Simulation summary

formula, symmetry, functional, "swelling with the Na, against the emptied crystal [%]", mean voltage for removing all the Na [V], mean binding energy of the Na [eV per atom], energy above rivals with all the Na removed [meV per atom], mean voltage of taking out all its Na [V]
sodium manganese dioxide (NaMnO2), "Pmmn, no. 59", r2SCAN+U, 35.7, 3.28, 3.28, 193, 3.28
NaMnBO3, C2/c, r2SCAN+U, 22.7, 2.63, 2.63, 95, 2.63